## the gas-phase reaction MoEt5 → MoEt4 + Et
r2SCAN-D4//PBE0-D3(BJ) results
bond dissociation enthalpy, ΔH_298: 102.6 kJ/mol

## reaction [Ru(NH2OH)(H2O)5]³⁺ + NH2OH ⇌ [Ru(NH2OH)2(H2O)4]³⁺ + H2O in aqueous solution, ligand, in any protonation state: hydroxylamine
LC-ωPBE-D3(BJ)/SMD//B3LYP-D4 with no outer waters results
remark: the same calculation in ωB97M-V/SMD missed its lab check; the method's mean absolute error on like measurements is 8.8 log units
log₁₀ K_bind (25 °C): 8.7

## interstitial N at the coincidence interface of Si-terminated CoSi2(111) with N-terminated WC-type TaN(0001), one solute atom per 0.86 nm², matched at 7:12 surface cells, rotated by 10.9°, TaN strained by -2.2% and -2.2%
PBEsol results
remark: the same calculation in r2SCAN missed its lab check; an idealized interface, with no sites tried inside the TaN; a lower structure may exist; the clean interface may be only metastable; the conductor would break within itself first; the fracture surfaces are metastable
change in Griffith work of interfacial separation per solute atom (Rice-Wang, negative if embrittling), solute on the CoSi2 fracture surface: 0.94 eV

## Rh (space group Fm-3m), under a constant hydrostatic pressure of 4 GPa, in tension along [100], other stresses relaxed, stress and strain counted from the hydrostatic state
r2SCAN results
remark: run without spin, though a magnetic state lies lower at the highest stress
strain enthalpy at 1% tensile strain: 1.4 meV atom⁻¹
strain enthalpy at 2.5% tensile strain: 8.8 meV atom⁻¹
strain enthalpy at 5% tensile strain: 34.0 meV atom⁻¹
strain enthalpy at 7.5% tensile strain: 73.4 meV atom⁻¹
strain enthalpy at 10% tensile strain: 124.7 meV atom⁻¹

## diamond-structure Si (Fd-3m) in which Ga replaces 0.781% of the atoms (N_Ga = 3.9×10²⁰ cm⁻³), periodic array of neutral dopants, at the undoped r2SCAN lattice, no spin-orbit coupling
r2SCAN results
remark: not checked against measurements
shift of the valence band maximum on doping, referenced to the host atomic cores: 0.084 eV
fraction of spectral weight preserved at the valence band edge: 93 %
VBM weight on Ga: 4.1 %
dopant-induced CB edge shift (host-core reference): 0.030 eV
unfolded spectral weight of the conduction band minimum: 99 %
Ga-projected weight of the conduction-band edge: 0.6 %

## R3m InGaZnO4 with 25% of the Zn atoms replaced by Zr (3.1×10²¹ cm⁻³), crystal with Ga and Zn in separate layers, periodic array of neutral dopants, at the undoped r2SCAN lattice, no spin-orbit coupling
r2SCAN results
remark: not checked against measurements
E_F − E_C (undoped host with the same number of electrons in jellium): 2.722 eV

## gas-phase reaction SiBr2(CH3)2 → SiBr(CH3)2 + Br
a collision-limit estimate on PBE0-D3(BJ) with Lindemann falloff results
remark: not checked against measurements
decadic logarithm of the maximum rate coefficient in s⁻¹ at 300 °C in 100 Pa of N2: -18.6

## amorphous SiO2 with 4.1 OH per nm², reaction O-H* + MoO2Cl2 → O-MoO2Cl* + HCl at a full inhibitor layer of butylphosphonic acid (bound by BuPO3H2 + OH* → PC4H10O3* + H2O; 3.4 per nm²), 1.45 nm² cell
r2SCAN+rVV10 results
remark: an unconfirmed saddle; one patch of a glass that a learned potential made; the slab has a lower form
Bader partial charge on the reacting O atom in the transition-state structure: -1.47 e
Bader partial charge on the reacting H atom in the transition-state structure: 0.48 e
Bader partial charge on the reacting Mo atom in the transition-state structure: 2.61 e
Bader partial charge on the reacting Cl atom in the transition-state structure: -0.47 e

## gaseous InMe3(C2H4), name: (ethylene)trimethylindium
r2SCAN-D4//ωB97X-D3(BJ) results
remark: not checked against measurements
vertical ionisation energy (VIE): 8.33 eV
ionization energy (adiabatic): 7.45 eV
adiabatic electron affinity (AEA): 0.53 eV
vertical electron detachment energy of the anion: 1.69 eV

## a free-standing (111) film of 3 cation layers cut from polar orthorhombic (Pca21) HfO2, polar axis c, with 4 H2O taken up on each face per 45 Å² cell
one-shot HSE06 on r2SCAN+rVV10 orbitals and geometries results
remark: not checked against measurements; some molecules are loosely bound and turn easily; sensitive to the arrangement of H; the k-mesh can miss a band edge
ionization energy at the positive polar face: 5.97 eV
E_vac − E_VBM at the negative polar surface: 8.43 eV
electron affinity χ of the positively poled surface: 0.86 eV
electron affinity (EA) on the face with negative polarisation charge: 3.32 eV
theoretical band gap (counting any surface states): 5.11 eV

## InGaZnO4 (space group P2/m), substitutional Li on the Zn site paired with substitutional N on the O site, Ga and Zn ordered in rows, charge +1, spin 1/2, on the O site with 2 Ga and 2 Zn at a mean 2.03 Å, about C1 symmetry, nucleus: Ga with 3 O at 1.82 to 1.84 Å and 1 N at 1.90 Å, 1.9 Å from the atom with the most spin
HSE06 results
remark: this charge is never the stable one; the isotropic part lacks core polarization
gallium-69 contact hyperfine constant: -57.0 MHz
⁶⁹Ga anisotropic hyperfine parameter b (A∥ = a + 2b): 2.77 MHz

## body-centered cubic Nb, interstitial F, in the lowest form on its migration path
RPBE results
remark: the same calculation in PBEsol missed its lab check
lowest principal elastic dipole moment (positive sign: defect expands the lattice): 10.4 eV
intermediate eigenvalue of the elastic dipole tensor (positive for lattice expansion): 10.4 eV
highest principal component of the elastic dipole tensor, P_max (positive for expansion of the host): 15.7 eV

## AlMe2Cl adsorbed on fluorinated β-Ga2O3(010), with 2.9 terminal F and 8.7 bridging F per nm², coverage 0.73 per nm², reacted: split into AlCH3 (on F and O), CH3 (on Ga) and Cl (on Ga), 1 Al-C and 1 Al-Cl bonds opened
ωB97M-V//r2SCAN+rVV10 results
remark: not checked against measurements; counts from the monomer, though the vapour can be largely dimers; the surface is metastable, as it has a lower form; other products may be lower
reactive adsorption energy relative to the gas-phase molecule (negative = exothermic): -3.51 eV

## indium gallium oxide (amorphous, 3 In per 1 Ga), O atom (bonded to 1 In and 2 Ga; 3.86 Å from the defect) at an O vacancy (charge +2; the missing O was bonded to 3 In and 1 Ga; nearest metals In at 2.2 Å, Ga at 2.3 Å, In at 2.3 Å, In at 2.8 Å and Ga at 3.1 Å)
HSE06 on r2SCAN geometries results
remark: such values missed their lab check; a learned potential made the glass
¹⁷O quadrupole coupling constant (C_Q): 5.81 MHz

## gaseous Si(O)MeF, name: fluoro(methyl)oxosilicon
ωB97M-V without VV10//ωB97X-D3(BJ) results
permanent dipole moment: 4.44 D

## the Σ29 (520)[001] symmetric tilt grain boundary in CsCl-type IrAl
r2SCAN results
maximum interstitial hole radius (hole center to nearest nucleus): 2.23 angstrom

## C40 VSi2 (space group P6222)
RPBE + Boltzmann transport results
remark: the same calculation in r2SCAN missed its lab check
electrical resistivity due to phonon scattering at 673 K, current along a: 143 μΩ·cm
ρ_c(673 K), phonon-limited: 72.8 μΩ·cm
direction-averaged phonon-limited resistivity at 673 K: 108 μΩ·cm

## 2×1-reconstructed Si(001) with all other surface sites terminated by H, reaction SnCl2(g) → SnCl2* (addition to dangling bonds; the Sn atom bridges the two sites) at the two atoms of one dimer (bare Ge and bare Ge), 2.36 nm² cell
RPBE//r2SCAN+rVV10 results
remark: not checked against measurements
reaction energy relative to the separated reactants: -0.37 eV

## TiO2 in its rutile form, (100) film at 0% biaxial strain, space group P42/mnm, the ideal rutile cell's axes
r2SCAN+rVV10 results
remark: this method missed its lab check; r2SCAN+rVV10 missed a lab check of how strain shifts anatase's soft mode; undoped rutile TiO2 comes out much too soft
a-axis soft-mode frequency: 111 cm^-1
soft TO mode frequency for E ∥ b: 111 cm^-1
soft-mode frequency along the c axis: 106 cm^-1
ratio of the soft-mode dielectric strength to the ionic permittivity along a: 0.99
soft-mode fraction of the ionic dielectric tensor component ε_ion,bb: 0.99
fraction of the c-axis ionic permittivity due to the soft mode: 1

## hydrogenated amorphous silicon carbonitride (SiCN:H) with 39% H (modelled as Si36N22C28H54), reaction Si-H + HF → Si-F + H2 of one molecule with one Si-H bond, at one 1.5 Å bond picked for a low transition state, with the attacked Si bonded to 1 H, 2 N and 1 C, and the leaving H to 1 Si, at the transition state
r2SCAN+rVV10 results
remark: the glass is a bond-switching model; the highest of 2 saddles
ν_imag (rest of the glass frozen): 205 cm^-1
Si···H separation of the attacked centre and the leaving atom: 2.70 angstrom
distance of the molecule's fluorine atom from the attacked silicon atom: 3.78 angstrom
separation of the migrating hydrogen from the molecule-derived fluorine: 2.10 angstrom
H(leaving)–H(transferred) distance: 0.76 angstrom

## [VOCl2(H2O)3]⁺ in aqueous solution, distorted octahedral, singlet
B3LYP-D4/C-PCM with no outer waters results
largest harmonic wavenumber: 3816 cm^-1

## cubic BAs, migration of the H interstitial, path: the lowest for long-range travel, charge +1
PBEsol results
remark: not checked against measurements
migration barrier: 0.56 eV
migration volume (positive if pressure raises the barrier): -3.3 Å³
dE_m/dε for in-plane biaxial strain, (001) plane (ε > 0 in tension, min. over orientations): 39 meV/%
dE_m/dε for in-plane biaxial strain, (001) plane (ε > 0 in tension, max. over orientations): 52 meV/%
min. dE_m/dε over orientations (uniaxial stress ∥ [110], tensile ε > 0): 7 meV/%
largest (most positive) strain coefficient of the migration energy among orientations, under uniaxial tension along [110]: 44 meV/%

## TaN(100) (cubic, clean, distorted), surface Ta atom (bonded to H and 5 N; 0.6 Å below the adsorbate-free surface's top heavy atom; one of 4 alike) beside reacted SiH4 (split into SiH2 (on N and Ta) and 2 × H (on Ta)), coverage 0.65 per nm²
PBEsol ΔSCF on r2SCAN+rVV10 geometries results
remark: its lab check passed, but had no case like this; the thin slab distorts; the surface is metastable, as it has a lower form; the slab is probably too thin, so it may be 0.4 eV off; other products may be lower
Ta 4f7/2 binding energy shift relative to the substrate peak: -0.39 eV

## Si-O bond breaking by H2O, with assistance from HF, in the water-solvated SiF3-OSiH3 cluster model of SiO2, 3 further explicit waters, etchant at 1 mol/L, associative path
ωB97M-V/SMD//B3LYP-D4 results
remark: this method missed its lab check
electronic energy ΔE of the third reaction intermediate (adduct) measured from the separated reactants: -29.0 kJ/mol
ΔE_elec of TS4 (Si–O cleavage) vs. separated reactants: -16.6 kJ/mol
E_el(product complex) − E_el(separated reactants): -34.1 kJ/mol

## amorphous Ga-Zn oxide (Ga:Zn = 5:1), O atom (bonded to 3 Ga; 3.10 Å from the defect) at interstitial H (charge +1; as a hydroxyl; nearest metals Ga at 2.4 Å, Zn at 2.4 Å, Ga at 2.6 Å, Ga at 3.1 Å and Ga at 3.2 Å)
r2SCAN results
remark: not checked against measurements; a learned potential made the glass; without the cell's charged background, about 0.2 eV higher per unit of positive charge; with the core hole its sign may differ
initial-state O 1s core-level binding energy shift relative to the O average in the defect-free film: 0.87 eV
O 1s binding energy shift in the initial-state approximation, relative to the same atom without the defect: 0.21 eV

## gas-phase dissociative ionization e⁻ + MoO(Me-amd)2 → MoO(Me-amd)⁺ + Me-amd + 2 e⁻, Me-amd: N,N'-dimethylacetamidinato
ωB97M-V//ωB97X-D3(BJ) results
remark: not checked against measurements
thermodynamic energy threshold E_thr at 0 K: 10.93 eV

## C (space group Fd-3m), in compression along [111], other stresses relaxed
HSE06 on r2SCAN geometries results
remark: not checked against measurements
ideal strength in compression (estimated at the strain where the r2SCAN stress peaks): 559.0 GPa

## zinc-blende InP (space group F-43m), migration of the Sn interstitial, path: the lowest for long-range travel, charge +2
PBEsol results
remark: a rival form or path lies close; the same calculation in r2SCAN missed its lab check
migration volume (positive if pressure raises the barrier): -2.7 Å³
dE_m/dε for in-plane biaxial strain, (001) plane (ε > 0 in tension, min. over orientations): -30 meV/%
dE_m/dε for in-plane biaxial strain, (001) plane (ε > 0 in tension, max. over orientations): 50 meV/%
min. dE_m/dε over orientations (uniaxial stress ∥ [110], tensile ε > 0): -62 meV/%
largest (most positive) strain coefficient of the migration energy among orientations, under uniaxial tension along [110]: 65 meV/%

## CH3C(O)CHC(CH2)O_ads → CH3CCHC(CH2)O_ads + O_ads on aluminum-terminated theta-phase CuAl2(001)
optB88-vdW//rev-vdW-DF2 results
remark: not checked against measurements
ΔE of reaction with adsorbates at infinite separation: -1.18 eV

## rock-salt LaS
RPBE results
remark: without dispersion, so weakly bound layers or chains may lie too far apart
cell length a: 5.931 angstrom
lab value: a = 5.854 Å (cubic)

## Al3Sc (space group Pm-3m), substitutional H (H_Al) in the off-centre configuration
RPBE results
remark: not checked against measurements
defect formation energy relative to the lowest-energy H site at the Al-rich limit where a native defect becomes spontaneous: 0.94 eV
defect formation energy relative to the lowest-energy H site at the Sc-rich limit where a native defect becomes spontaneous: 0.12 eV
formation energy above that of the most favorable H site, for chemical potentials at the middle of their allowed range: 0.50 eV

## gas-phase reaction SiH2Cl2 + H2O → SiH2Cl(OH) + HCl
transition-state theory on r2SCAN-D4//PBE0-D3(BJ) results
remark: not checked against measurements; the barrier from the reactants' complex may be much higher
log10 of the rate per molecule in s⁻¹ at a co-reactant partial pressure of 100 Pa and 200 °C: -2.8
log10 of the rate per molecule in s⁻¹ at a co-reactant partial pressure of 100 Pa and 300 °C: -1.8
log10 of the rate per molecule in s⁻¹ at a co-reactant partial pressure of 100 Pa and 400 °C: -1.1